Calculated properties

At the r2SCAN+D3(BJ) level, a Ge atom occupying an In lattice site (Ge(In)) (site 2 of 3) in monoclinic ordered In₀.₃₇₅Ga₀.₆₂₅N in Cm, no. 8 (site fraction 1/6) shows a substitution energy of 0.7 eV.
According to rev-vdW-DF2, monoclinic WTa₂Te₄S₂ in Cm, no. 8 has a density of states within about 0.4 eV of the Fermi level of 0.315 states/eV per atom.
According to DFT-HSE06, a neutral Nb-on-Au antisite (Nb(Au)) in tetragonal Au₂Nb in I4/mmm, no. 139 (27-atom simulation cell) has a density of states within about 0.4 eV of the Fermi level of 0.540 states/eV per atom.
According to rVV10, NbWS2Te2 in Cm has a density of states within about 0.4 eV of the Fermi level of 0.558 states/eV per atom.
According to r2SCAN+D3(BJ), Br substituting for Te (site 2 of 2) in Pt3Se4Te2 in R3 (1 in 8) has a substitution energy of 0.6 eV.
At the DFT-PBEsol level, a neutral Zr vacancy (Vac(Zr)) in orthorhombic VTi₂ZrN₄ in F222, no. 22 (32-atom host supercell, chemical potentials taken from the elemental phases) shows a defect formation energy of 3.5 eV.
According to DFT-PBEsol, an orthorhombic SnAl₂Sr₃Ge(100) slab in Imm2, no. 44 (t_film = 6.5 Å) has a work function of 3.2 eV.
At the DFT-HSE06 level, Al substituting for Ga in KGaSb4 in Pnma (1 in 8) shows a calculated widest gap near the Fermi level of 0.794 eV and a calculated gap between filled and empty levels of 0.794 eV.
At the DFT-PBEsol level, a La atom occupying a Ca lattice site (La(Ca)) in tetragonal RuCaO₄ in I4₁/amd, no. 141 (site fraction 1/6) shows a substitution energy of -1.6 eV.
At the WC level, a Te atom occupying a B lattice site (Te(B)) (site 1 of 2) in monoclinic AlGa₂B₂As₅ in Cm, no. 8 (site fraction 1/12) (remark: doubtful: it includes the strain energy of another functional's geometry) shows a substitution energy of 1.8 eV.
According to DFT (LDA), an ultrathin sheet of monoclinic ordered GaTe₀.₃₇₅Se₀.₆₂₅ in Cm, no. 8 (2 ML) (remark: doubtful) has an ionization energy of 5.5 eV.
According to DFT-PBEsol, the (100) surface of Tb2BiO2 in I4/mmm (5.8 Å film) has a net moment of 2.4 μB/atom.
At the SCAN level, hexagonal ordered Sn₀.₅Si₀.₅ in P6₃/mmc, no. 194 (remark: doubtful: it includes the strain energy of another functional's geometry) shows an energy of formation of 0.1 eV/atom.
According to DFT-PBEsol, a monoclinic ordered In₀.₂₅Al₀.₇₅As₀.₂₅Sb₀.₇₅(010) slab in Cm, no. 8 (t_film = 6.5 Å) has a surface energy of 0.6 J/m2.
According to OFR2, a sheet of Mo2SSe3 (remark: doubtful) has an electron affinity of 4.1 eV.
According to DFT-r2SCAN, a monoclinic V₂SrO₆(110) slab in C2/m, no. 12 (t_film = 10.0 Å) (remark: doubtful: the cells may differ in a second way, such as a distortion that only some of them made, so their differences needn't come from the stated change) has an electron affinity of 3.8 eV.